DFT results

According to r²SCAN+rVV10, a surface O atom (bonded to 2 Ru, and to C of the adsorbate; 0.6 Å above the adsorbate-free surface's top heavy atom) beside intact adsorbed benzaldehyde on Ru(0001)-(2×2) with 0.25 ML of O in hcp sites (coverage 0.99 per nm²) (remark: a bond of the surface opens) has a length of the shortest oxygen–ruthenium bond of 2.11 Å, a d_max(O–Ru) of 2.16 Å and a length of the O-C bond to the adsorbed species of 1.45 Å.